r2SCAN meta-GGA predicts that an In atom (bonded to 5 O; 3.95 Å from the defect) at interstitial H (charge -1; as H on metal; nearest metals Ga at 1.5 Å, Ga at 2.6 Å, Ga at 2.9 Å, In at 2.9 Å and Ga at 3.0 Å) in a-InGaO (In:Ga = 1:1) (remark: not checked against measurements; a learned potential made the glass; usually not the lowest form at this charge; includes a lasting rearrangement of the glass; without the cell's charged background, about 0.2 eV higher per unit of positive charge; with the core hole its sign may differ) has an In 1s XPS binding energy shift (initial-state approximation) referenced to the mean of all In sites in the defect-free film of -0.18 eV and an In 1s binding energy shift without final-state effects, relative to the same atom in the absence of the defect of -0.01 eV.
r²SCAN+rVV10 gives the etch step (*O)2SiF2 + CF3(g) → (*O)SiF2• + *OCF3 (CF3• breaking the Si-O back bond, from the O side) on SiO2 (amorphous, F coverage 4.1 nm⁻²) (initial-state bond distances from one Si at the site: 1.56 and 1.58 Å to F, 1.60 and 1.61 Å to O, with the 1.61 Å bond breaking, surface cell of 1.45 nm²) (remark: one edge is a state of the slab's back; one patch of a glass that a learned potential made; one site of one small amorphous model; the surface is metastable, as it has a lower form) an E_HOMO − E_vac of the slab before reaction of -8.84 eV and a slab LUMO energy vs. vacuum before the reaction step of -2.35 eV.
DFT-LDA predicts that wurtzite ZnO co-doped with Na (16.7% of cation sites) and Y (16.7% of cation sites) (zero external stress, random alloy modelled by one Zn32Na8Y8O48 SQS) (remark: the same calculation in r2SCAN+rVV10 missed its lab check) has an ε_∞,⊥ of 4.32 and a high-frequency dielectric constant parallel to the c axis of 4.39.
HSE06 hybrid DFT gives the complex formed by an Au substitutional and a Bi substitutional (Au_Si–Bi_Si) in diamond cubic elemental silicon (global-minimum configuration found for each charge state) a P_min (q = -1, E_F at VBM), lowest principal value of the elastic dipole tensor P_ij (P > 0 for expansion) of 6.3 eV, an intermediate principal value of the force dipole tensor (elastic dipole, positive for dilation of the crystal) in the -1 charge state, E_F at the valence band top of 12.6 eV and an elastic dipole tensor, max. principal value (q = -1, E_F at VBM, > 0 for expansion) of 15.3 eV.
r²SCAN on r²SCAN+rVV10 geometries gives an N atom (bonded to 2 H and C, and to Mo of the surface) of intact adsorbed tBuNH2 on bare Mo(110) (coverage 0.89 per nm²) a Bader charge on N in the ground state of -1.22 e, a N Bader charge (core-hole state, incl. hole charge) of -1.31 e and an increase in the adsorbate's Bader electron population with the core hole (an overestimate of the charge transfer) of 0.47.
r²SCAN+rVV10 gives a bilayer of GaSe-type GaInS2 (S-In-Ga-S from the bottom) on SnSe2 in AbC AccA stacking (stacking listed bottom to top, anions in uppercase, layers strained to a common in-plane lattice constant) (remark: not checked against measurements) a VBM energy at 0.24 of the Γ→M path referenced to the vacuum level above of -5.863 eV, a VBM weight on layer 1 from the bottom of 100 %, a VBM weight on layer 2 from the bottom of 0.00 %, a M-valley conduction band edge E_c relative to the vacuum level on the upper side of -4.826 eV, a fraction of the CBM state localized on layer 1 from the bottom of 97 % and a fraction of the CBM state localized on layer 2 from the bottom of 3 %.
optB88-vdW//rev-vdW-DF2 gives the reaction Ta(CH3O)(NH2)* + H* → Ta(NH2)* + CH3OH* on N-terminated ε-TaN(10-11) (remark: this method puts whole depositions too far uphill) a reaction energy with each species adsorbed separately of 2.00 eV.
r²SCAN+rVV10 gives the reaction Al-O + NH3 → Al-NH2 + H-O of one molecule with one Al-O bond in Al3O3N with an amorphous structure (at one 1.98 Å bond picked as typical, with the attacked Al bonded to 3 O and 2 N, and the leaving O to 3 Al at angles of 88° and 123° to the bond, in the product) (remark: a learned potential made the glass; other bonds change too) a distance between the attacked Al and the leaving O of 3.94 Å, a r(Al_attacked–N_molecule) of 2.01 Å, an internuclear distance r from the transferred H to the N of the attacking molecule of 1.97 Å and a distance between the leaving O and the transferred H of 0.97 Å.
binary-encounter-Bethe (BEB) theory on G0W0 levels//ωB97X-D3(BJ) predicts that gaseous SiMe4 (name: tetramethylsilane) (remark: not checked against measurements) has a 12 eV total electron ionisation (EI) cross-section of 0.403 Å², a 15 eV total electron ionisation (EI) cross-section of 1.95 Å², a 20 eV total electron ionisation (EI) cross-section of 6.04 Å², a 30 eV total electron ionisation (EI) cross-section of 11.6 Å², a 50 eV total electron ionisation (EI) cross-section of 15.8 Å² and a 70 eV total electron ionisation (EI) cross-section of 16.5 Å².
PBEsol ΔSCF on r²SCAN geometries gives an O atom (bonded to 3 Al at 1.81 to 1.99 Å and 1 Ta at 2.19 Å; 2.0 Å into the amorphous Al2O3 from the electrode's outer plane) in a stack of TaN(001)/amorphous Al2O3/TaN(001) (remark: atoms' shifts narrowly missed their lab check; one small model of the interface; the stack has a lower, rebuilt form; the shift's zero is unsure by a few tenths of an eV) an O 1s BE shift (reference: mean peak position in amorphous Al2O3, 3–5.5 Å from the metal) of -0.29 eV, an O 1s ΔBE (initial state only, vs. the a-Al2O3 average taken 3–5.5 Å from the metal) of 0.12 eV and a core-hole screening contribution to the O 1s shift with respect to the average line in the amorphous Al2O3 between 3 and 5.5 Å from the metal of -0.41 eV.
r2SCAN meta-GGA predicts that the complex formed by a F dopant on an O site and a F dopant on an O site (F_O–F_O) in rocksalt magnesia (net charge 0 e) (remark: such values missed their lab check) has an initial-state O 1s core-level shift (CLS) in binding energy vs. pristine bulk, mean over 2 atoms 2.8 Å from the defect centre of -0.23 eV, an initial-state O 1s core-level shift (CLS) in binding energy vs. pristine bulk, mean over 2 atoms 3.9 Å from the defect centre of -0.01 eV and an initial-state O 1s core-level shift (CLS) in binding energy vs. pristine bulk, mean over 2 atoms 4.6 Å from the defect centre of -0.15 eV.
ωB97M-V//ωB97X-D3(BJ) gives the reactant complex of the gas-phase silylation MoO2(acac)2 + SiHCl3 → MoO2(SiCl3)(acac) + Hacac (singlet; Hacac: acetylacetone (enol), acac: acetylacetonate) (remark: not checked against measurements) an enthalpy at 298 K with respect to the infinitely separated reactants of -27.1 kJ mol⁻¹.
r²SCAN on r²SCAN+rVV10 geometries gives the reaction Si-O + CH3OH → Si-OCH3 + H-O of one molecule with one Si-O bond in carbon-bridged OSG (SiCOH) with bridging CH2:O = 1:3 (model Si32C16O48H32) (attack on Si bonded to 3 O and 1 C, cleaving one 1.64 Å bond to O that bridges 2 Si at 131°, site chosen for low TS energy) (remark: not checked against measurements; the glass is a bond-switching model) a relative energy ΔE of the reactant complex (free gas + empty glass = 0) of -0.31 eV.
PBEsol on r²SCAN geometries predicts that the recoil ejection of GeF3 from the surface of initially clean asymmetric-dimer Ge(100)-p(2×2) with F added to a coverage of 15.6 × 10¹⁴ atoms/cm² (1.28 nm² cell, 0 K, initial velocity along the outward normal given to the whole GeF3 unit, which is anchored by 1 Ge-Ge bond and whose Ge sits 1.12 Å below the top atom) (remark: the same calculation in r2SCAN missed its lab check on differences between elements' cohesive energies) has an unrelaxed removal energy of neutral GeF3 (all atoms fixed) of 2.70 eV.
harmonic transition-state theory on optB88-vdW//rev-vdW-DF2 gives breakdown of Hf(NH3)I3 already adsorbed on Hf/N-terminated HfN(100) into HfI3* and NH3* (remark: the same calculation in rev-vdW-DF2 missed its lab check on barriers) a log10 of the forward rate coefficient in s⁻¹ at 200 °C of 6.6, a log10 of the forward rate coefficient in s⁻¹ at 300 °C of 7.7 and a log10 of the forward rate coefficient in s⁻¹ at 400 °C of 8.5.
HSE06 ΔSCF on r²SCAN+rVV10 geometries gives a surface Hf atom (bonded to 5 O, and to 2 F of the adsorbate; 0.9 Å below the adsorbate-free surface's top heavy atom) beside intact adsorbed MoF6 on pristine (001) facet of m-HfO2 (surface concentration Γ = 0.95 nm⁻²) (remark: its lab check passed, but had no case like this; the surface is metastable, as it has a lower form; partly dissociated, with a bond stretched by over 18%; at best metastable, as a reacted form is lower; a bond of the surface opens; less sure for a transition metal in a compound) a ΔBE(Hf 4f7/2) vs. the substrate peak of 0.57 eV.
HSE06 on r²SCAN geometries gives a Zn atom (bonded to 4 O; 3.86 Å from the defect) at an O vacancy (charge +2; the missing O was bonded to 3 Ga; nearest metals Ga at 2.0 Å, Ga at 2.5 Å, Ga at 3.1 Å, Ga at 3.5 Å and Ga at 3.5 Å) in a-GaZnO (Ga:Zn = 2:1) (remark: such values missed their lab check; a learned potential made the glass) a ⁶⁷Zn C_Q of 13.1 MHz.
LAK on r²SCAN geometries predicts that aluminum-doped cubic ZnS (space group F-43m), 3.12% Zn-site substitution, 8.0×10²⁰ cm⁻³ (neutral dopants in a periodic supercell, undoped r2SCAN lattice parameters, without SOC) (remark: the same calculation in HSE06 missed its lab check; the sampled k-points may miss some valleys) has an absorption-edge blueshift for the pristine host with as many added electrons and a uniform compensating background of 1.039 eV, a conductivity effective mass of the undoped host with an equal electron concentration in jellium of 0.462 mₑ and a bare plasma frequency ω_p of the dopant-free host with equally many electrons in jellium of 1.54 eV.
HSE06 hybrid DFT predicts that an Ir dopant on a Ti site (Ir_Ti) in rutile (titania) (total spin moment of 0 μB in the -1 charge state and 1 μB in the -2 charge state) (remark: depends on the cell's size) has a (−1/−2) charge transition level above the VBM of 3.06 eV and a (−1/−2) charge transition level below the CBM of 0.36 eV.
r2SCAN meta-GGA gives a Ga atom (neighbours O at 1.79, 1.85, 1.85 and 2.00 Å; nearest metal Ga at 2.84 Å; 3.05 Å from the defect) at an O vacancy (charge +2; the missing O was bonded to 1 In and 2 Ga; nearest metals Ga at 2.0 Å, In at 2.4 Å, Ga at 3.0 Å, Ga at 3.1 Å and Ga at 3.2 Å) in a-InGaZnO (In:Ga:Zn = 1:2:1) (remark: not checked against measurements; a learned potential made the glass; without the cell's charged background, about 0.2 eV higher per unit of positive charge; with the core hole its sign may differ) a Ga 1s XPS binding energy shift (initial-state approximation) referenced to the mean of all Ga sites in the defect-free film of 0.27 eV and a Ga 1s binding energy shift without final-state effects, relative to the same atom in the absence of the defect of 0.57 eV.
DFT (PBEsol) predicts that Br migration by the interstitial mechanism in hexagonal La2O3 [P-3m1] (path: the lowest for long-range travel within one plane, charge -1) (remark: not checked against measurements) has a diffusion energy barrier of 1.06 eV, a ΔV_m (> 0 if the migration barrier rises under compression) of 4.9 Å3, a ∂E_m/∂ε_biax in the (001) plane, tensile strain positive of 148 meV/%, a (∂E_m/∂ε)_min over orientations, uniaxial stress along [100], tension positive of -54 meV/% and a maximum strain derivative of the migration barrier over orientations, uniaxial stress along [100] (tensile strain positive) of 172 meV/%.
r2SCAN meta-GGA predicts that an Pd atom dissolved interstitially in amorphous Si3N4 (net charge 0, mean of per-cell minimum-energy sites) (remark: a learned potential made the glass; the guest binds to a flaw of the glass in some cells) has a net atomic charge of Pd from Bader analysis of -0.15 e and a net magnetic moment (spin) of 0.0 μB.
DD-r²SCAN + one-dimensional multiphonon theory with HSE06 coupling gives the complex formed by a Li dopant on a Ga site and a Mg dopant on a Ga site (Li_Ga–Mg_Ga) in hexagonal gallium(III) nitride (total spin moment of 1 μB in the -2 charge state and 0 μB in the -3 charge state) (remark: the pair isn't bound at some charges; such values missed their lab check badly, and real capture can be far faster) a direct multiphonon-emission cross section for conduction-band electron capture at 300 K, q = -2 of 1.4e-20 cm².
HSE06 hybrid DFT gives Ti on Hf's site near the interface of monoclinic HfO2(001) on amorphous SiO2 (0.8 Å into monoclinic HfO2 from interface 2, site bonded to 7 O) (remark: one site in one model; this method missed its lab check) a height of the 0/-1 charge-state transition level above the valence band maximum of monoclinic HfO2 of 4.55 eV, an ε(0/-1) below the conduction band minimum of monoclinic HfO2 of 1.13 eV, an E_t − E_v (0/-1), a-SiO2 of 5.16 eV and a (0/-1) charge transition level below the CBM of amorphous SiO2 of 2.31 eV.
RPBE//rev-vdW-DF2 predicts that the reaction CCCH2CH2C(O)O* → CCCH2CHC(O)O* + H* on Ir(100) has a forward barrier E_a,fwd, referenced to the adsorbed reactant of 1.36 eV.
LAK on r²SCAN geometries gives an O atom (bonded to 4 In; 3.91 Å from the defect) at interstitial H (charge -1; as H on metal; nearest metals In at 1.9 Å, In at 2.0 Å, Zn at 2.3 Å, Zn at 2.8 Å and In at 3.2 Å) in a-InGaZnO (In:Ga:Zn = 3:1:2) (remark: such values missed their lab check; a learned potential made the glass; usually not the lowest form at this charge) a ¹⁷O quadrupole coupling C_Q (eQV_zz/h) of 4.09 MHz.
optB88-vdW on rev-vdW-DF2 geometries predicts that an ordered monolayer of the alkyne C10H18 (C-H* + R-C≡CH → C-CH=CHR*, R = octyl) on diamond(111), with one H on each top C atom (4.56 molecules per nm², 1 per cell) (remark: not checked against measurements) has a ΔE_rxn per molecule (vs uncoated surface + gas, negative if favourable) of -2.10 eV.
RPBE gives an ordered alloy with sulfur at a site fraction x = 1/8 on the phosphorus sublattice of indium(III) phosphide [F-43m] (F-43m In8P7S cell, zero net charge, [111] tensile loading, transverse and shear stresses relaxed) a σ_true at 1% tensile strain of 0.68 GPa, a σ_true at 2.5% tensile strain of 1.70 GPa, a σ_true at 5% tensile strain of 3.46 GPa, a σ_true at 7.5% tensile strain of 5.10 GPa, a σ_true at 10% tensile strain of 6.43 GPa and a σ_true at 11.2% tensile strain of 6.81 GPa.
DD-RSH-CAM gives a P dopant on an In site (P_In) in ordered In0.25Al0.75As [P-43m] (alloy with ordered site occupancies) a zero-phonon line (ZPL) for hole capture at q = 0 of 1.29 eV, a Franck–Condon relaxation energy on hole trapping by the 0 charge state of 0.17 eV, a mean phonon energy of the q → q + 1 hole-capture transition with q = 0 of 33 meV, a lower bound on the electron–phonon coupling strength (Huang–Rhys S) for hole capture at defect charge 0 of 5.1, a classical barrier for nonradiative hole capture in charge state 0 of 1.89 eV and a photoluminescence peak energy for radiative recombination of a valence-band hole with the defect in charge state 0 of 1.13 eV.
RPBE-D3//r²SCAN+rVV10 predicts that acetylacetone (enol) adsorbed on bare α-Al2O3(1-102) (coverage 0.82 per nm², reacted: split into C5H7O2 (on Al) and H (on O), 1 O-H bond opened) (remark: other products may be lower) has an E_ads for reactive adsorption from the gas phase (negative if exothermic) of -2.54 eV.
PBEsol (partly with r²SCAN force constants) + T-matrix and Boltzmann transport predicts that a Fe dopant on a Zn site (Fe_Zn) in IGZO [R3m] (modeled as ordered, net defect charge +1 e, 2S = 5, defects at 1 × 10²⁶ m⁻³, scattering by free carriers omitted) (remark: the same calculation in r2SCAN missed its lab check on dopants that give free carriers; the defect's scattering is probably a little low; leaves out scattering by the defect's spin or reorientation; the real, disordered material conducts heat much less well) has an average inverse relaxation time for phonon-defect scattering at 0.5 THz of 0.0024 ns⁻¹, an average inverse relaxation time for phonon-defect scattering at 1.5 THz of 0.43 ns⁻¹ and an average inverse relaxation time for phonon-defect scattering at 2 THz of 1.9 ns⁻¹.
DD-PBE0 on HSE06 geometries gives the complex formed by an Al dopant on a Zr site and H at an interstitial site (Al_Zr–H_i) in monoclinic zirconium oxide (charge +1, spin 1/2, about C1 symmetry, nucleus: O with 3 Zr at 2.05 to 2.17 Å, 2.67 Å from the atom with the most spin) (remark: a lower, rearranged state exists) an a_iso(¹⁷O) of -8.79 MHz, an anisotropic ¹⁷O hyperfine coupling constant b (A∥ = a + 2b) of -11.2 MHz, a ¹⁷O nuclear quadrupole coupling e²Qq/h of -0.67 MHz and a Voronoi spin population of the atom of 0.065 electrons.